In the lab, undoped Sb2S3 (Pnma) shows a band gap of 1.7 eV (0 K).
Q: What does LDA give for Sb-site Pd (5-fold site) in stibnite diantimony trisulfide in Pnma, No. 62 (1 of 16 replaced)?
A: The theoretical widest gap near the Fermi level is 0.236 eV and the theoretical gap between filled and empty levels is 0.236 eV.

Task: estimate the PBEsol result for In-site Hg (site 1 of 2) in ordered In0.75Al0.25P0.5As0.5 in Amm2, No. 38 (8.33% Hg-doped).
Answer: theoretical widest gap near the Fermi level 0.366 eV and theoretical gap between filled and empty levels 0.000 eV

Q: What does HSE06 give for P-site Se (site 3 of 4) in ordered In0.25Al0.75P0.5As0.5 in R3m, No. 160 (6.25% Se-doped)?
A: The theoretical widest gap near the Fermi level is 1.596 eV and the theoretical gap between filled and empty levels is 0.000 eV.

Q: What does PBEsol give for Rb substituting for K in KPbF2Br in C2/c (1 in 6)?
A: The theoretical widest gap near the Fermi level is 3.991 eV and the theoretical gap between filled and empty levels is 3.991 eV.

When InP (F-43m) is measured, the band gap is 1.35 eV (300 K).
Task: estimate the DSH result for ZB indium monophosphide.
Answer: theoretical widest gap near the Fermi level 1.319 eV and theoretical gap between filled and empty levels 1.319 eV

Task: estimate the LDA result for KBr3 (potassium tribromide) in R-3m, No. 166.
Answer: theoretical widest gap near the Fermi level 1.708 eV and theoretical gap between filled and empty levels 1.708 eV

Q: What does AM05 give for a neutral F vacancy in BiSF in P6_3mc, No. 186 (cell size N_atoms = 24)?
A: The theoretical widest gap near the Fermi level is 0.811 eV and the theoretical gap between filled and empty levels is 0.000 eV.

Q: What does DD-r²SCANH give for In2Al3P5 in I-4m2?
A: The theoretical widest gap near the Fermi level is 2.261 eV and the theoretical gap between filled and empty levels is 2.261 eV.

Q: What does HSE06 give for S-site Cl (site 1 of 3) in Cs2Ag2ZrS3Se in P1, No. 1 (1 of 12 replaced)?
A: The theoretical widest gap near the Fermi level is 1.737 eV, the theoretical gap between filled and empty levels is 0.928 eV, the net spin moment of the cell is 1 μB and the largest spin moment on one atom is 0.295 μB.

Q: What does r2SCAN give for O-site P (site 3 of 7) in Al2Ti2GeO9 in C2/m, No. 12 (1 of 18 replaced) (remark: doubtful)?
A: The theoretical widest gap near the Fermi level is 0.271 eV.

Task: estimate the vdW-DF3-opt2 result for B-site Al (site 1 of 2) in Ga3B4P7 in I-4m2, No. 119 (25% Al-doped).
Answer: theoretical widest gap near the Fermi level 0.298 eV and theoretical gap between filled and empty levels 0.298 eV

Task: estimate the LDA result for a neutral interstitial H atom in CaSb2O4 in C2/m, No. 12 (cell size N_atoms = 28) (remark: doubtful).
Answer: theoretical widest gap near the Fermi level 2.103 eV and theoretical gap between filled and empty levels 0.000 eV

Task: estimate the PBEsol result for P-site Si in yavapaiite-type SrGeP2O8 in C2/m, No. 12 (1 of 8 replaced).
Answer: theoretical widest gap near the Fermi level 4.226 eV and theoretical gap between filled and empty levels 0.000 eV

Task: estimate the HSE06@PBE result for a neutral Te interstitial in Cd2SeTe in P-4m2 (32-atom cell).
Answer: theoretical widest gap near the Fermi level 1.055 eV and theoretical gap between filled and empty levels 1.055 eV

Task: estimate the HISS result for Lu2Ga2B4O11N in P1, No. 1.
Answer: theoretical widest gap near the Fermi level 4.279 eV, theoretical gap between filled and empty levels 4.279 eV and largest spin moment on one atom 0.520 μB

Task: estimate the LDA result for ordered ZnIn0.5Al1.5O4 in R-3m, No. 166.
Answer: theoretical widest gap near the Fermi level 2.777 eV and theoretical gap between filled and empty levels 2.777 eV

Experiment gives undoped GeSe2 (amorphous) an optical gap of 2.25 eV.
Task: estimate the HSE06+D3(BJ) result for Se-site Cl in GeSe2 (germanium(IV) selenide) in C2/m, No. 12 (1 of 24 replaced) (remark: doubtful: a missing or small moment may come from starting with too little spin, or none).
Answer: theoretical widest gap near the Fermi level 1.393 eV and theoretical gap between filled and empty levels 0.000 eV

Q: What does HSEsol give for Ni-site Ga (site 2 of 3) in Ba6Ni5O15 in R32, No. 155 (1 of 5 replaced)?
A: The theoretical widest gap near the Fermi level is 1.449 eV, the theoretical gap between filled and empty levels is 0.673 eV, the net spin moment of the cell is 1 μB and the largest spin moment on one atom is 0.527 μB.

Task: estimate the B3LYP result for a neutral O vacancy in BaIrPtO6 in P312 (27-atom cell).
Answer: theoretical widest gap near the Fermi level 1.366 eV, theoretical gap between filled and empty levels 1.366 eV, net spin moment of the cell 7 μB and largest spin moment on one atom 1.206 μB

In experiments on undoped CdGeP2 (I-42d), the band gap is 1.8 eV.
Task: estimate the LDA result for Cd-site Ti in chalcopyrite cadmium germanium diphosphide in I-42d, No. 122 (1 of 8 replaced) (remark: doubtful).
Answer: theoretical widest gap near the Fermi level 0.496 eV

Q: What does PBEsol give for the neutral F self-interstitial in AcGaF6 in R-3m, No. 166 (cell size N_atoms = 24)?
A: The theoretical widest gap near the Fermi level is 5.399 eV and the theoretical gap between filled and empty levels is 0.415 eV.

Task: estimate the optB86b-vdW result for Sb-site Pb in Nb3Sb2Te5 in I-43m, No. 217 (1 of 8 replaced).
Answer: theoretical widest gap near the Fermi level 0.647 eV and theoretical gap between filled and empty levels 0.000 eV

Task: estimate the HSE06 result for Mg substituting for Nb in rhombohedral KNbO3 in R3m (25% Mg).
Answer: theoretical widest gap near the Fermi level 2.441 eV, theoretical gap between filled and empty levels 0.854 eV, net spin moment of the cell 3 μB and largest spin moment on one atom 0.776 μB

Task: estimate the HSE06 result for La-site Eu in 3R-LaCuO2 (1 of 8 replaced) (remark: doubtful).
Answer: theoretical widest gap near the Fermi level 2.392 eV

Measurements on HfO2 (phase not stated) find a band gap of 5.8 eV.
Q: What does HSE06 give for ferroelectric orthorhombic hafnium(IV) oxide?
A: The theoretical widest gap near the Fermi level is 6.052 eV and the theoretical gap between filled and empty levels is 6.052 eV.

Q: What does TM give for Ge substituting for Sb in La3SbO3 in C2/m (25% Ge) (remark: doubtful)?
A: The theoretical widest gap near the Fermi level is 0.249 eV.

Q: What does DD-r²SCANH give for Mg-site Fe in α-dimagnesium tricarbide (1 of 16 replaced) (remark: doubtful: the step to a band edge, which was taken from another method's bands, may not hold here)?
A: The theoretical widest gap near the Fermi level is 2.533 eV and the theoretical gap between filled and empty levels is 2.533 eV.

Q: What does PBEsol give for ZnTa2SO5 in Pm, No. 6 (dopants far apart)?
A: The theoretical widest gap near the Fermi level is 2.090 eV and the theoretical gap between filled and empty levels is 2.090 eV.

When GeS2 (amorphous) is measured, the optical gap is 3.07 eV (298 K, Tauc gap).
Q: What does ωB97X give for GeS2 in Fdd2?
A: The theoretical widest gap near the Fermi level is 8.615 eV and the theoretical gap between filled and empty levels is 8.615 eV.

Task: estimate the HSE06 result for Sn2Ge4SeTe5 in P3m1, No. 156.
Answer: theoretical widest gap near the Fermi level 0.591 eV and theoretical gap between filled and empty levels 0.591 eV

Task: estimate the PBEsol result for a neutral Ga-on-As antisite defect (site 3 of 3) in Ga6PAs5 in P-4m2, No. 115 (cell size N_atoms = 24) (remark: doubtful).
Answer: theoretical widest gap near the Fermi level 0.234 eV

Q: What does PBEsol give for N-site O in ordered Sr2NBr0.5I0.5 in R-3m, No. 166 (1 of 8 replaced)?
A: The theoretical widest gap near the Fermi level is 1.618 eV and the theoretical gap between filled and empty levels is 0.000 eV.